DFT results

## ordered Mg0.125Zn0.875Se in F-43m, Ba_Mg, alloy with ordered site occupancies
DD-RSH-CAM results
closest barium–selenium distance, charge state +2: 2.98 Å
barium displacement from the lattice site in the +2 charge state: 1.65 Å
closest barium–selenium distance, charge state +1: 2.91 Å
barium displacement from the lattice site in the +1 charge state: 0.90 Å
closest barium–selenium distance, charge state 0: 2.92 Å
barium displacement from the lattice site in the 0 charge state: 0.84 Å

## baddeleyite (ZrO2), Ta_Zr–La_Zr center, charge +1, spin 1/2, about C1 symmetry, nucleus: Ta with 7 O at 1.90 to 2.33 Å, part of the defect, 2.12 Å from the atom with the most spin
HSE06 results
remark: transition-metal guests' couplings missed their lab check; a lower, rearranged state exists; the PAW potential made test molecules' isotropic parts too large; the isotropic part lacks core polarization; in a test radical the isotropic part was over 25% off the all-electron value
isotropic hyperfine coupling constant of ¹⁸¹Ta: -69.9 MHz

## Si in place of Mo at the CSL interface of tetragonal MoSi2(110) with β-Si3N4(0001), one antisite atom per 0.53 nm², 3:1 coincidence of surface cells, 29.9° rotation, Si3N4 strained by 3.1% and 2.8%
PBEsol results
remark: the same calculation in r2SCAN missed its lab check; an idealized interface, with no sites tried inside the Si3N4; the two sides sheared, so it depends on the coverage; the fracture surfaces are metastable; includes a transfer of charge that parted faces wouldn't have
Rice–Wang ΔW_sep per antisite atom (Si3N4 fracture surface, < 0 embrittling): -0.59 eV

## Ga_Ta in a-Ni50Ta50, site average
PBEsol on r²SCAN geometries results
remark: the same calculation in r2SCAN missed its lab check; a learned potential made the glass; only 2 sites gave a value; sites were chosen for an easy hop of the host's atom
relative activation energy for vacancy hopping vs Ta (barrier difference less binding): 0.13 eV

## β-Ga2O3 (space group C2/m) doped with 6.3×10²⁰ cm⁻³ V substituting for 1.67% of the Ga, ordered neutral dopants, site CN = 6 (O neighbors), undoped-host lattice (r2SCAN), w/o SOC
TASK on r²SCAN geometries results
remark: not checked against measurements
calculated mean energy of the lowest majority-spin V d gap level relative to the VBM: 2.35 eV
calculated bottom of the lowest majority-spin V d level in the gap (above the valence band edge): 2.35 eV
calculated top of the lowest majority-spin vanadium d state in the gap, referenced to the valence band top: 2.35 eV
filling of the lowest in-gap V d level (majority spin): 100 %
share on V of the lowest majority-spin V d level in the gap: 88 %

## Ti(CH3)Cl3* + H* → Ti(CH3)Cl2* + HCl* on Si-terminated C54-TiSi2(111) at a precoverage of 17.6 H/nm², A = 1.36 nm²
rev-vdW-DF2 results
remark: the layer has a lower arrangement that the search missed; the barrier may be far too high, as the path may not begin at the reactant's lowest pose; the surface itself rearranges; the layer rearranges into a higher form than its reference, and a lower one may exist; the search may have missed a lower arrangement of the layer; may include a further rebuilding of the surface
Ti–Cl distance in the transition state, breaking bond: 4.21 Å
Cl···H distance in the TS geometry (bond making): 1.61 Å
TS imaginary mode frequency with a frozen slab (absolute value): 95 cm-1
net adsorbate charge at the transition state from Bader analysis: -0.83 e
ΔE_ZPE‡ for the forward reaction: -0.14 eV

## β-phase Si3N4 (0001) surface with areal densities of 6.0 NH2/nm² and 6.0 NH/nm², band of the symmetric N-H stretch of NH2 bonded to Hf (the higher in wavenumber of 2 such; one mode per cell) at the reacting site after the step N-H* + N-Hf(NH2)3* → (N)2Hf(NH2)2* + NH3 (earlier: HfCl4 binds at N-H and loses Cl as HCl, then NH3 replaces the grafted group's Cl with NH2, releasing HCl (three times)), simulation cell of 1.5 nm²
r²SCAN+rVV10 results
remark: not checked against measurements; the product may have lower forms
IR intensity per cell with the field normal to the surface: 0.5 km/mol

## TaB2 in P6/mmm, rhodium diffusion via vacancies, substitutional on the Ta site, paired with V_Ta
PBEsol on r²SCAN geometries results
remark: not checked against measurements
vacancy–solute binding energy, positive for attraction: -0.03 eV

## 2H-WSe2 in P63/mmc, V_Se–N_Se center, 2H polytype, at the measured lattice, charge 0, C1 but nearly C3v symmetry
PBEsol results
⟨d(N–W)⟩ over 3 W neighbors of the defect N: 1.948 Å

## interstitial O in amorphous In-Ga-Zn-O with an In:Ga:Zn atomic ratio of 2:1:2, site stable as a peroxide at charge 0, O coordinated by Ga (2.12 Å) and In (2.23 Å), its partner O by Ga (1.94 Å) and Zn (1.97 Å)
HSE06 (relaxed in HSE06) results
remark: a learned potential made the glass; not checked against measurements, and a related check on crystals missed; one site in one model; includes a lasting rearrangement of the glass; the glass itself moved as HSE06 relaxed it
(0/−1) acceptor level below the conduction band: 0.58 eV
(−1/−2) double acceptor level below the conduction band: 1.40 eV
(0/−1) acceptor level above the valence band: 1.85 eV
(−1/−2) double acceptor level above the valence band: 1.02 eV

## amorphous Ga-Zn oxide (Ga:Zn = 5:1), O atom (bonded to 3 Ga; 3.63 Å from the defect) at interstitial H (charge +1; as a hydroxyl; nearest metals Ga at 2.3 Å, Ga at 2.4 Å, Ga at 2.7 Å, Ga at 2.9 Å and Ga at 3.0 Å)
LAK on r²SCAN geometries results
remark: such values missed their lab check; a learned potential made the glass
¹⁷O quadrupolar coupling constant C_Q: 6.31 MHz

## InGaZnO4 in P2/m, Li_Zn–F_O center, no cation disorder, O site with first shell of 3 In + 1 Zn at mean distance 2.12 Å, net spin moment 2 μB in charge state +2 and 1 μB in charge state +1
DD-r²SCAN results
(+2/+1) double donor level above the valence band: 0.55 eV
(+2/+1) double donor level below the conduction band: 3.54 eV

## anatase TiO2 in I41/amd, Cr_Ti, charge +2, spin 1, about Cs symmetry, nucleus: O with 2 Ti at 1.92 to 1.94 Å and 1 Cr at 2.06 Å, 2.06 Å from the atom with the most spin
r²SCAN on HSE06 geometries results
remark: a lower, rearranged state exists; the ground state is unsure
¹⁷O nuclear quadrupole coupling e²Qq/h: 2.18 MHz
∫(ρ↑ − ρ↓) dV over the atom's Voronoi cell: 0.031 electrons

## ZnO, technetium at the zinc position, charge +1, spin 2, about Cs symmetry, nucleus: O with 3 Zn at 1.99 to 2.01 Å and 1 Tc at 2.10 Å, 2.1 Å from the atom with the most spin
r²SCAN on HSE06 geometries results
remark: in a test radical the isotropic part was over 25% off the all-electron value
isotropic hyperfine interaction with the oxygen-17 nucleus: -1.34 MHz
axial component of the ¹⁷O hyperfine tensor, (A∥ − A_iso)/2: 1.36 MHz

## SiO2 (amorphous, surface OH: 4.1 nm⁻²), band of the symmetric N-C stretch of CH3 bonded to N (one mode per cell) at the reacting site before the step O-H* + (O)2Hf(C5H5)(NMe2)* → (O)3Hf(C5H5)* + HNMe2 (earlier: HfCp(NMe2)3 binds at O-H and loses NMe2 as HNMe2, then the grafted group loses NMe2 as HNMe2 to another O-H), simulation cell of 1.5 nm²
rev-vdW-DF2 results
remark: not checked against measurements; one small patch, and a learned potential made the glass
IR intensity per cell with the field normal to the surface: 4.8 km/mol

## tetragonal SrTiO3, Sc_Ti–Na_Sr center, charge -1, spin 1/2, about C1 symmetry, nucleus: Sr with 12 O at 2.63 to 2.88 Å, 2.87 Å from the atom with the most spin
HSE06 results
remark: this charge is never the stable one; some of the distortion may be the host's own; the isotropic part lacks core polarization
strontium-87 Fermi-contact hyperfine coupling: 3.04 MHz
axial hyperfine constant b(⁸⁷Sr) (with A∥ = a + 2b): -0.19 MHz